First-principles data

Formula  Symmetry  Theory  Result
Ba2InGaO5  Imma  hybrid DFT (HSE06)  calculated direct band gap 2.91 eV; calculated Eg^SOC 2.91 eV
Ba2LuInSe5  Cmc21  r2SCAN+rVV10  ΔE(VB1–VB2) 0.01 eV
rhombohedral La₆CoIr₂Au  R3, #146  DFT (r2SCAN)  real part of the dielectric function at 633 nm -1.6; imaginary permittivity ε″ at 633 nm 17
monoclinic Y₃Ni₄Cu₂  C2/m, #12  DFT (r2SCAN)  absorption cross section per unit volume of a small sphere in water from 400 to 700 nm 17 μm²/μm³; absorption cross section per unit volume of a small sphere in water from 700 to 1350 nm 5.0 μm²/μm³